Simulation summary

| compound | space group | case | theory | highest power factor over relaxation time (300 K) [×10¹⁰ W/(m K² s)] | highest power factor over relaxation time (600 K) [×10¹⁰ W/(m K² s)] | highest power factor over relaxation time (900 K) [×10¹⁰ W/(m K² s)] |
|---|---|---|---|---|---|---|
| Ga2Mg2Se5 | #164 | conduction-band electrons | HSE06 + SOC | 1.7 | 4.6 | 8.7 |